Computed values

V_O near the a-HfO₂/a-In₂O₃ interface (6.5 Å into the amorphous In2O3 from interface 2, total charge 0, reaction: the O vacancy + H2 → 2 H on its cations) was studied in HSE (remark: one path at one site in one model; not checked against measurements), where its activation barrier in the forward direction equals 0.51 eV, its reverse energy barrier equals 0.88 eV and its reaction energy, ΔE equals -0.37 eV.
Within HSE, a Ge dangling bond (backed by three Ge) near the interface of GeO2 on Ge(001) (model 2) (0.2 Å into the Ge from interface 2, total charge 0, reaction: Ge• + H2 → Ge-H + H) (remark: one path at one site in one model; the released atom ends up bonded, not free; not checked against measurements) is found to have an activation barrier in the forward direction of 1.44 eV, a reverse energy barrier of 1.30 eV and a reaction energy, ΔE of 0.14 eV.
regular zinc-oxygen bond near the interface of amorphous Al₂O₃ on amorphous InGa₃Zn₂O₈ (0.5 Å into the amorphous InGa3Zn2O8 from interface 2, total charge 0, reaction: among the atoms of Zn-O + H2O, a step that breaks O-Al, Al-O and O-H and forms In-O, O-Al and O-H) was studied in r²SCAN (remark: one path at one site in one model; a more direct path may be much lower; not checked against measurements), where its activation barrier in the forward direction equals 0.53 eV and its reverse energy barrier equals 0.30 eV.
Within RPBE, an N-Si2 dangling bond near the polar Al₀.₂₅Ga₀.₇₅N/Si₃N₄ interfaces (2.7 Å into the amorphous Si3N4 from interface 1, the metal face, (0001), of Al0.25Ga0.75N against Si3N4, total charge 0, reaction: N• + H2 → N-H + H) (remark: one path at one site in one model; the released atom ends up bonded, not free; not checked against measurements) is found to have an activation barrier in the forward direction of 0.18 eV, a reverse energy barrier of 1.50 eV and a reaction energy, ΔE of -1.31 eV.
V_O near the a-HfO₂/a-In₃GaZn₂O₈ interface (0.1 Å into the amorphous HfO2 from interface 1, total charge +1, reaction: H in the O vacancy → the vacancy + H on a nearby anion) was studied in HISS (remark: one path at one site in one model; not checked against measurements), where its activation barrier in the forward direction equals 1.53 eV.
Within HISS, an O vacancy near the interface of amorphous SiO2 on rutile SnO2(101) (0.3 Å into the rutile SnO2 from interface 1, total charge +1, reaction: H in the O vacancy → the vacancy + H on a nearby anion) (remark: one path at one site in one model; not checked against measurements) is found to have an activation barrier in the forward direction of 1.06 eV, a reverse energy barrier of 0.03 eV and a reaction energy, ΔE of 1.02 eV.
an As dangling bond (backed by one Al, one Ga and one In) near the interface of Al2O3 on As-terminated In0.5Ga0.5As(001) (1.0 Å into the In0.5Ga0.5As from interface 2, the lower As-terminated (001) face of In0.5Ga0.5As against Al2O3, total charge 0, reaction: As• + NH3 → As-NH2 + H) was studied in r²SCAN+rVV10 (remark: one path at one site in one model; the bonds that change differ from those named; the released atom ends up bonded, not free; not checked against measurements), where its activation barrier in the forward direction equals 0.98 eV, its reverse energy barrier equals 1.33 eV and its reaction energy, ΔE equals -0.34 eV.
a near-interface C dangling bond with three Si back-bonds at SiO₂ on both polar faces of 4H-SiC, in model 2 (0.8 Å into the 4H-SiC from interface 2, the C face, (000-1), of 4H-SiC against SiO2, total charge 0, reaction: C• + H2 → C-H + H) was studied in r²SCAN+rVV10 (remark: one path at one site in one model; the same calculation in HSE06 missed its lab check), where its activation barrier in the forward direction equals 0.79 eV, its reverse energy barrier equals 0.62 eV and its reaction energy, ΔE equals 0.17 eV.
an N vacancy near the Si₃N₄/GaN interface, polar faces of GaN (3.3 Å into the GaN from interface 2, the N face, (000-1), of GaN against Si3N4, total charge +2, reaction: H in the N vacancy → the vacancy + H on a nearby anion) was studied in r²SCAN (remark: one path at one site in one model; a higher saddle may be missing; more than one step, with one saddle converged; not checked against measurements), where its activation barrier in the forward direction equals 1.65 eV and its reverse energy barrier equals 2.23 eV.
Within r²SCAN, a Ge dangling bond (backed by three Ge) near the interface of Al2O3 on Ge(001) (0.7 Å into the Ge from interface 1, the upper (001) face of Ge against Al2O3, total charge +1, reaction: Ge-H + H on an anion → bare Ge + H2) (remark: one path at one site in one model; an end point may not be fully relaxed; the reactants have a lower arrangement; not checked against measurements) is found to have an activation barrier in the forward direction of 2.17 eV and a reaction energy, ΔE of 0.79 eV.
an O vacancy near the interface of Al2O3 on GaN(0001) (1.1 Å into the amorphous Al2O3 from interface 2, the N face, (000-1), of GaN against Al2O3, total charge 0, reaction: among the atoms of the O vacancy + H2, a step that breaks O-Al, Al-O, Al-Al, Al-H and O-H and forms Al-O, Al-H, Al-H, Al-O, Al-H, Al-O and Al-H) was studied in HSE (remark: one path at one site in one model; a more direct path may be much lower; the start differs between HSE06 and r2SCAN; not checked against measurements), where its activation barrier in the forward direction equals 0.59 eV.
Within HSE, a vacant O site near the interface of (001)-oriented monoclinic HfO₂ on amorphous SiO₂ (0.6 Å into the amorphous SiO2 from interface 1, total charge 0, reaction: the O vacancy + H2 → 2 H on its cations) (remark: one path at one site in one model; a lower spin state wasn't relaxed; not checked against measurements) is found to have an activation barrier in the forward direction of 0.42 eV and a reverse energy barrier of 1.94 eV.
Within HISS, an O monovacancy near the interface of ZnO(11-20) capped with amorphous Al₂O₃ (5.5 Å into the ZnO from interface 1, total charge +1, reaction: H in the O vacancy → the vacancy + H on a nearby anion) (remark: one path at one site in one model; not checked against measurements) is found to have an activation barrier in the forward direction of 2.28 eV.
Within LC-ωPBE, near-interface O vacancy in Si₄O₅N₂/Si(001) (4.7 Å into the amorphous Si4O5N2 from interface 1, total charge 0, reaction: among the atoms of Si-Si + a free H atom, a step that forms Si-H) (remark: one path at one site in one model; a more direct path may be much lower; the start was held apart, and is no minimum; a doubtful saddle; no saddle lies above both ends; not checked against measurements) is found to have an activation barrier in the forward direction of 0.00 eV.
Within RPBE, V_O near the a-Al₂O₃/a-SiO₂ interface (6.1 Å into the amorphous SiO2 from interface 1, total charge 0, reaction: among the atoms of Si-Si + H2, a step that breaks H-H and forms Si-H and Si-H) (remark: one path at one site in one model; a more direct path may be much lower; may include a change elsewhere in the stack; not checked against measurements) is found to have an activation barrier in the forward direction of 1.22 eV and a reverse energy barrier of 3.77 eV.
the arsenic dangling bond backed by two gallium atoms in the vicinity of the interface of Al₂O₃ with arsenic-terminated GaAs(001) (0.7 Å into the GaAs from interface 1, the upper As-terminated (001) face of GaAs against Al2O3, total charge 0, reaction: As• + H2 → As-H + H) was studied in LC-ωPBE (remark: one path at one site in one model; a route with other bond changes is lower; the released atom ends up bonded, not free; not checked against measurements), where its activation barrier in the forward direction equals 0.63 eV.
a regular O atom near the interface of amorphous Al2O3 on amorphous InGaZnO4 (3.8 Å into the amorphous InGaZnO4 from interface 1, total charge +1, reaction: O-H → H on another O, sought towards the channel's middle) was studied in HSE (remark: one path at one site in one model; the reactants have a lower arrangement; not checked against measurements), where its activation barrier in the forward direction equals 0.51 eV and its reaction energy, ΔE equals -0.65 eV.
Within r²SCAN, V_O near an interface of Hf₀.₅Zr₀.₅O₂/SiO₂/Si(001) (0.9 Å into the amorphous SiO2 from interface 2, the first interface of SiO2 with Hf0.5Zr0.5O2, total charge +1, reaction: H in the O vacancy → the vacancy + H on a nearby anion) (remark: one path at one site in one model; not checked against measurements) is found to have an activation barrier in the forward direction of 2.93 eV, a reverse energy barrier of 0.77 eV and a reaction energy, ΔE of 2.16 eV.
a threefold-coordinated Si atom (Si_3≡Si•) near the interface of HfO₂/SiO₂ on Si(001) (0.6 Å into the Si from interface 4, the lower (001) face of Si against SiO2, total charge 0, reaction: Si-F + H2O → Si-OH + HF) was studied in RPBE (remark: one path at one site in one model; not checked against measurements), where its activation barrier in the forward direction equals 1.25 eV, its reverse energy barrier equals 0.91 eV and its reaction energy, ΔE equals 0.34 eV.
Within RPBE, a Si dangling bond (backed by two N and one O) near the interface of Si2N2O on Si(001) (3.4 Å into the amorphous Si2N2O from interface 2, total charge 0, reaction: Si-H + NH3 → Si-NH2 + H2) (remark: one path at one site in one model; the bonds that change differ from those named; not checked against measurements) is found to have an activation barrier in the forward direction of 2.31 eV, a reverse energy barrier of 0.79 eV and a reaction energy, ΔE of 1.51 eV.
regular indium-oxygen bond near the interface of amorphous Al₂O₃ on amorphous InGaZn₄O₇ (2.0 Å into the amorphous InGaZn4O7 from interface 2, total charge 0, reaction: among the atoms of In-O + HF, a step that breaks In-O, Zn-F, Zn-O, Zn-O, O-H and Al-O and forms In-F, Zn-O, Zn-O, Zn-F, O-Al, Al-O and O-H) was studied in r²SCAN (remark: one path at one site in one model; a more direct path may be much lower; not checked against measurements), where its activation barrier in the forward direction equals 0.46 eV and its reverse energy barrier equals 0.99 eV.
Within RPBE, regular silicon-oxygen bond near the interface of amorphous SiO₂ on amorphous InGaZnO₄ (0.1 Å into the amorphous InGaZnO4 from interface 2, total charge 0, reaction: Si-O + H2 → Si-H + H-O) (remark: one path at one site in one model; an end point may not be fully relaxed; more than one step, with one saddle converged; the path dips below its start; not checked against measurements) is found to have an activation barrier in the forward direction of 1.83 eV.
Within r²SCAN, V_O close to the interface in SiO₂/Si(001) model 2 (1.4 Å into the Si from interface 1, total charge 0, reaction: Si-Si + H2 → Si-H + H-Si) (remark: one path at one site in one model; may include a change elsewhere in the stack; the reactants have a lower arrangement; not checked against measurements) is found to have an activation barrier in the forward direction of 2.08 eV and a reaction energy, ΔE of 0.29 eV.
Within RPBE, regular hafnium-oxygen bond near the interface of amorphous HfO₂ on amorphous InGaZnO₄ (2.3 Å into the amorphous HfO2 from interface 1, total charge 0, reaction: Hf-O + H2 → Hf-H + H-O) (remark: one path at one site in one model; not checked against measurements) is found to have an activation barrier in the forward direction of 0.36 eV, a reverse energy barrier of 0.29 eV and a reaction energy, ΔE of 0.06 eV.
Within r²SCAN, V_O near the a-HfO₂/a-Al₂O₃ interface (1.9 Å into the amorphous Al2O3 from interface 1, total charge +2, reaction: H in the O vacancy + H on a nearby anion → the vacancy + H2) (remark: one path at one site in one model; not checked against measurements) is found to have an activation barrier in the forward direction of 0.44 eV, a reverse energy barrier of 0.11 eV and a reaction energy, ΔE of 0.34 eV.
an O vacancy near the interface of SiO₂ on Si₀.₇₅Ge₀.₂₅(001) at the in-plane lattice constant of Si (0.9 Å into the Si0.75Ge0.25 from interface 1, total charge 0, reaction: Si-Si + H2 → Si-H + H-Si) was studied in r²SCAN+rVV10 (remark: one path at one site in one model; the reactants have a lower arrangement; not checked against measurements), where its activation barrier in the forward direction equals 1.42 eV and its reaction energy, ΔE equals -0.60 eV.
regular zinc-oxygen bond near the interface of amorphous HfO₂ on amorphous InGaZn₄O₇ (1.9 Å into the amorphous InGaZn4O7 from interface 2, total charge 0, reaction: Zn-O + H2 → Zn-H + H-O) was studied in r²SCAN+rVV10 (remark: one path at one site in one model; may include a change elsewhere in the stack; not checked against measurements), where its activation barrier in the forward direction equals 0.76 eV, its reverse energy barrier equals 0.17 eV and its reaction energy, ΔE equals 0.59 eV.
a Si dangling bond (backed by two Si and one Ge) near the interface of HfO2/SiO2 on Si0.75Ge0.25(001) strained to Si (0.4 Å into the Si0.75Ge0.25 from interface 1, the upper (001) face of Si0.75Ge0.25 against SiO2, total charge 0, reaction: among the atoms of Si• + HF, a step that breaks Ge-Si, Hf-F and O-H and forms Si-F and Si-H) was studied in r²SCAN+rVV10 (remark: one path at one site in one model; a more direct path may be much lower; not checked against measurements), where its activation barrier in the forward direction equals 2.88 eV and its reverse energy barrier equals 2.07 eV.
V_O near the a-HfO₂/a-InGa₃Zn₂O₈ interface (6.3 Å into the amorphous InGa3Zn2O8 from interface 1, total charge 0, reaction: the O vacancy + H2 → 2 H on its cations) was studied in HISS (remark: one path at one site in one model; an end point may not be fully relaxed; the path dips below its start; not checked against measurements), where its activation barrier in the forward direction equals 0.89 eV and its reaction energy, ΔE equals -0.76 eV.
a Ge-centred dangling bond with Si₂Ge back-bonds near the SiO₂/Si₀.₂₅Ge₀.₇₅(001) interface with Si₀.₂₅Ge₀.₇₅ at its own relaxed lattice constant (0.9 Å into the Si0.25Ge0.75 from interface 1, total charge +1, reaction: Ge-H + H on an anion → bare Ge + H2) was studied in r²SCAN (remark: one path at one site in one model; the reactants have a lower arrangement; the same calculation in HSE06 missed its lab check), where its activation barrier in the forward direction equals 0.24 eV and its reaction energy, ΔE equals -0.28 eV.
V_O near the a-Al₂O₃/a-In₃GaZn₂O₈ interface (0.4 Å into the amorphous In3GaZn2O8 from interface 1, total charge 0, reaction: the O vacancy + H2 → 2 H on its cations) was studied in HSE (remark: one path at one site in one model; not checked against measurements), where its activation barrier in the forward direction equals 0.83 eV, its reverse energy barrier equals 1.39 eV and its reaction energy, ΔE equals -0.55 eV.
Within r²SCAN, V_O near the a-ZrO₂/a-Al₂O₃ interface (0.6 Å into the amorphous ZrO2 from interface 1, total charge +1, reaction: H in the O vacancy → the vacancy + H on a nearby anion) (remark: one path at one site in one model; not checked against measurements) is found to have an activation barrier in the forward direction of 2.52 eV, a reverse energy barrier of 0.46 eV and a reaction energy, ΔE of 2.06 eV.